Computed values

- LiCa4Ga3N6 (space group Im-3m, cubic): SOGGA11-X mean atomic volume 16.3 A^3/atom
- HfWGaC (space group P-3m1, trigonal): PET-OMAD-S (machine-learned potential) bulk modulus 168 GPa
- Zn3S2Te (space group R3m, rhombohedral): DFT (r2SCAN) lowest zone-center optical phonon frequency (negative if imaginary) 46.73 cm-1, isotropic average of the lattice thermal conductivity tensor at 300 K 10.95 W/(m·K), κ_L perpendicular to c at 300 K 11.92 W/(m·K), κ_L along the c axis at 300 K 9.015 W/(m·K), mean phonon thermal conductivity κ_ph at 300 K, excluding phonon-isotope scattering 11.44 W/(m·K)
- half-Heusler ZrRhSb: DFT (r2SCAN) mean atomic volume 20.8 A^3/atom
- ScPtIn (space group P-62m, hexagonal): BEEF-vdW near-Fermi-level density of states (DOS, window half-width ≈ 0.2 eV) 0.701 states/eV per atom
- AlGeS (space group R-3m, rhombohedral): rev-vdW-DF2 calculated band gap 0.28 eV
- Cs2Y2MgZnSe6 (space group Amm2, orthorhombic): r²SCAN+SOC calculated direct gap E_g,dir 2.759 eV
- Cu3UO4 (space group I4/mmm): TASK total magnetic moment per atom 0.13 μ_B/atom
- AlCu (space group P6/mmm), +2.4% uniaxial strain along [1-100], other dimensions held: DFT (r2SCAN) mean NN distance 2.508 angstrom, minimum first-shell distance around Al 2.497 angstrom, longest center-to-vertex distance in the Al coordination polyhedron 2.542 angstrom
- tetragonal scheelite BiVO4 (space group I41/a), +3% biaxial strain in the (110) plane: PET-OMAD-S+D3(BJ) (machine-learned potential) energy relative to the unstrained structure 14.06 meV/atom, average in-plane normal stress (+ tensile, − compressive) 5.909 GPa
- In3Au6Bi2Sb (space group P1, triclinic): hybrid DFT (HSE06) near-Fermi-level density of states (DOS, window half-width ≈ 0.4 eV) 0.323 states/eV per atom
- RaMgPH (space group P3m1, trigonal), +1% biaxial strain in the (0001) plane: r²SCAN+D3(BJ) (remark: without LO-TO splitting) highest optical phonon frequency at Γ 1026 cm-1
- Al2Te5 (space group I4/m): DFT (PBEsol) maximum zone-centre phonon frequency ω_max of the modelled cell 335.6 cm-1
- strontium digermanide (space group R-3m, rhombohedral): HSEsol calculated band gap 0.00 eV
- Zn2HgAsI3 (space group Pm, monoclinic), +0.8% biaxial strain in the (010) plane: sX-LDA calculated band gap 1.32 eV
- Cd3Zn3S5Se (space group P3m1, trigonal): PET-OMAD-S (machine-learned potential) (remark: without LO-TO splitting) highest optical phonon frequency at Γ 336 cm-1